r2SCAN meta-GGA gives Pt3Pb2S2 (No. 166) a D_calc of 11.54 g/cc and a density of states at the Fermi energy of 0.098 per eV per atom.
r2SCAN meta-GGA predicts that EuGe2 (No. 164) has a D_calc of 6.91 g/cc, a ΔE vs. competing phases of -17 meV atom⁻¹, a cohesive energy (E_coh) of 3.92 eV/atom and a density of states at the Fermi energy of 0.27 per eV per atom. When it is measured, the density is 6.67 g/cm³ (hexagonal, EuGe2 type, pycnometry).
DFT (PBE) predicts that SbO2 (Pmmn) has a D_calc of 5.02 g/cc, a ΔE vs. competing phases of 132 meV atom⁻¹ and a cohesive energy (E_coh) of 4.16 eV/atom. Measurements on SbO2 (cervantite, Pna21) find a density of 6.64 g/cm³ (synthetic). Measurements on SbO2 (phase not stated) find a cohesive energy of 4.1853 eV per atom (0 K).
r2SCAN+rVV10 gives RbLuMg3Se5 (No. 156) a D_calc of 4.42 g/cc, a ΔE vs. competing phases of 37 meV atom⁻¹ and a cohesive energy (E_coh) of 4.07 eV/atom.
DFT (PBE) gives Mg3In2Te6 (No. 5) a D_calc of 4.46 g/cc, a ΔE vs. competing phases of 15 meV atom⁻¹ and a cohesive energy (E_coh) of 2.77 eV/atom.
DFT (PBE) predicts that AlSi7 (I-42m) has a D_calc of 2.19 g/cc, a ΔE vs. competing phases of 119 meV atom⁻¹, a cohesive energy (E_coh) of 4.30 eV/atom and a density of states at the Fermi energy of 0.40 per eV per atom.
r2SCAN meta-GGA gives Sc4AsP3 (No. 166) a D_calc of 3.75 g/cc, a ΔE vs. competing phases of 2 meV atom⁻¹, a cohesive energy (E_coh) of 5.31 eV/atom and a density of states at the Fermi energy of 0.11 per eV per atom.
r2SCAN meta-GGA gives NaCaPt2P2 (No. 26) a D_calc of 7.27 g/cc, a cohesive energy (E_coh) of 4.54 eV/atom and a density of states at the Fermi energy of 0.32 per eV per atom.